Computed values

Compound	Space group	System	Functional	Remark	Result
beta-Ga2O3	C2/m	W on Ga's site, on the Ga site with 6 O neighbours at a mean 2.00 Å, net spin 2 μB at charge +1 and 3 μB at charge 0	hybrid DFT (HSE06)	the carrier changes its orbital on the way; from an extrapolated curve; such barriers missed their lab check, and real ones can be far lower	Marcus barrier height for electron trapping at the defect with charge +1 0.16 eV
amorphous Ta2O5	-	reaction Ta-O + H2O → Ta-OH + H-O of one molecule with one Ta-O bond, lowest found in a search over such bonds	r²SCAN on r²SCAN+rVV10 geometries	the same calculation in r2SCAN+rVV10 missed its lab check on reaction energies; a learned potential made the glass; the search is unsure in glasses with a metal; the attacked bond doesn't fully break	reaction energy ΔE referenced to the isolated molecule and the bare glass, negative if favorable -1.09 eV
AlH3(N(CH3)3) adsorbed on Al-terminated Al3Ta(110)	-	-	rev-vdW-DF2	-	minimum Al-Al bond length between adsorbate and surface 2.68 angstrom; nearest-neighbour Al_ads–Ta_surf distance 2.71 angstrom; nearest-neighbour H_ads–Al_surf distance 1.70 angstrom; r(Al–N) within the adsorbate 2.11 angstrom; r(C–N) within the adsorbate 1.49 angstrom; longest Al-H bond length in the adsorbate 2.02 angstrom
the reaction HCOOH* + F* → HCOO* + HF* on Mo(110) precovered with 10.7 F per nm²	-	1.12 nm² cell	r²SCAN+rVV10//rev-vdW-DF2	the same calculation in rev-vdW-DF2 missed its lab check on clean surfaces' barriers; an adsorbed state may be short-lived; the layer rearranges into a higher form than its reference, and a lower one may exist; the layer has a lower arrangement that the search missed	reverse activation energy relative to the separately adsorbed products 0.41 eV